Calculated properties

Within LDA, AgCuBi$_2$O$_4$ (P$\bar{6}$m2) is found to have a harmonic mean of the directional hole effective masses of 1.473 mₑ.
Within SevenNet-l3i5 (machine-learned potential), Sc$_2$Ca$_6$O (Fm$\bar{3}$m) (remark: without LO-TO splitting) is found to have a top zone-centre optical mode of 249 cm-1.
Within HSE, Co$_6$RhRu$_3$ (P3m1) (under uniaxial strain of +1.5% in the [1$\bar{1}$00] direction) (remark: doubtful) is found to have a magnetization M of 1.50 μB/atom.
SrCa3Pt2Pd (R-3m) (R-3m order with 50% unlike pairs) was studied in GGA-PBEsol, where its average volume per atom equals 24.2 Å³ per atom.
Co2NiPd (P21/m) (on the lattice of Co2NiCu) was studied in GGA-PBEsol, where its mean nearest-neighbour distance equals 2.403 angstrom and its average Pd-site bond length (12 nearest neighbors) equals 2.483 angstrom.
Within TASK, RuP$_4$ (C222$_1$) is found to have an electron effective mass m* of 0.33 mₑ.
NiPt$_2$Ti$_3$Si$_3$ (P3m1) was studied in GGA-PBEsol, where its stiffness matrix element C13 equals 111.7 GPa, its stiffness matrix element C33 equals 308.9 GPa, its stiffness matrix element C44 equals 74.17 GPa, its Poisson's ratio (Voigt–Reuss–Hill average) equals 0.304, its polycrystalline longitudinal elastic wave velocity v$_l$ equals 5.953 km s⁻¹ and its shear sound speed (polycrystalline) equals 3.157 km s⁻¹.
Within r²SCAN, Fe2InSi (P4/mmm) (remark: doubtful: it relaxed to a cell whose proportions differ from the given one's by over 8%) is found to have a compression modulus of 130 GPa.